Calculated properties

A surface Al atom (bonded to 3 O, and to N of the adsorbate; 0.4 Å above the adsorbate-free surface's top heavy atom) beside intact adsorbed benzotriazole on clean (0001) face of Al₂O₃ in the alpha phase (areal coverage of 0.73 per square nanometer) was studied in HSE06 ΔSCF on r²SCAN+rVV10 geometries (remark: its lab check passed, but had no case like this), where its binding energy offset of the aluminum 2p3/2 photoemission peak from the substrate's own peak equals -0.33 eV.